* orthorhombic Ac3AgHg2 (space group Cmmm): r2SCAN reflectivity for light of wavelength 450 nm 65 %, reflectivity for light of wavelength 550 nm 63 %, reflectivity for light of wavelength 633 nm 62 %, reflectivity for light of wavelength 650 nm 62 %